Simulation summary

Cd2H2O6S (C2/c, monoclinic), Cd interstitial
functional: HSE
remark: further charges may be stable
(2+/0) level relative to the valence band maximum: 3.60 eV
(2+/0) level's depth below the conduction band minimum: 0.97 eV

N3Sr2Ta (Cmc2_1, orthorhombic), W-on-Ta substitution
functional: r2SCAN with HSE06 band edges
remark: further charges may be stable
zero-phonon line for hole capture in charge state 0: 2.65 eV
lattice relaxation energy for hole capture by the 0 charge state: 0.81 eV
mean phonon energy ħω for hole capture at q = 0: 68 meV
HR factor S, lower limit (h⁺ capture, charge state 0): 11.9
classical energy barrier for hole capture by multiphonon emission at charge 0: 1.05 eV
PL peak position for radiative hole capture by the 0 charge state: 1.84 eV

ferroelectric lithium tantalate, Mo-on-Li substitution
functional: DD-RSH-CAM
E_ZPL (electron capture, initial charge +4): 3.46 eV
lattice reorganization energy λ (e⁻ capture, initial q = +4): 1.23 eV
mean phonon energy ħω for electron capture at q = +4: 85 meV
Huang–Rhys factor (lower bound) for electron capture in the +4 charge state: 14.6
classical barrier for nonradiative electron capture in the +4 charge state: 1.01 eV
luminescence band maximum for radiative capture of an electron by the defect with charge +4: 2.23 eV

ZrSiO4 (I41/amd), Ge migration by the interstitial mechanism, zircon-type, charge 0
functional: r²SCAN
Em along [0 0 1]: 0.31 eV
upper bound for the barrier height of long-range 3-D migration: 1.29 eV

Rh2FeSb (I4/mmm), (101) surface, ending in Rh over Fe
functional: r²SCAN
electron work function: 4.4 eV

(10-10)-oriented AlYZn surface (P6_3/mmc, hexagonal), ZnAl-terminated, with 2 Y beneath
functional: r²SCAN
perpendicular relaxation of the outermost zinc atoms away from the slab's central plane: 0.02 Å
perpendicular relaxation of the outermost aluminum atoms away from the slab's central plane: 0.07 Å

BaAu2P4 (Fddd), Ba migration by the vacancy mechanism, charge: 2, path: the easiest
functional: r2SCAN on a learned potential's paths
diffusion barrier: 2.73 eV

(001)-oriented silver pyrosulfate surface (P-1, triclinic), O-terminated, with Ag beneath
functional: r²SCAN
surface energy σ: 0.3 J/m2

baddeleyite (zirconium dioxide), La-on-Zr substitution complexed with a Sc-on-Zr substitution
functional: r²SCAN
remark: the host may rearrange around La_Zr–Sc_Zr(+1); a lower state of La_Zr–Sc_Zr(+1) may be missing; the host may rearrange around La_Zr–Sc_Zr(0)
(+/0) level relative to the valence band maximum: 0.04 eV

(100)-oriented sulvanite-type copper vanadium telluride surface, terminated by a half-occupied layer of Cu, with 2 Te beneath
functional: r2SCAN+rVV10
perpendicular relaxation of the outermost copper atoms away from the slab's central plane: -0.36 Å

(100)-oriented CsCl-type PdYb surface, terminated by a half-occupied layer of Pd, with Yb beneath
functional: r²SCAN
electron work function: 3.8 eV

Cu2MgGeSe4 (I-42m), Cu migration by the vacancy mechanism, charge: 1, path: the easiest
functional: HSE06 on a learned potential's paths
diffusion barrier: 0.97 eV